DFT results

| compound | case | experiment | method | hole mass (harmonic mean over directions) [m_e] |
|---|---|---|---|---|
| GaN | (0001)-plane biaxial strain: +3%, cell clamped out of plane | unstrained GaN (wurtzite, P63mc): hole mass = 0.8 m_e (approximate) | GLLB-SC | 0.336 |